Calculated properties

* rhombohedral GST124: HSE06 + spin-orbit coupling intrinsic S at T = 900 K (DOS scattering model) 27 μV K⁻¹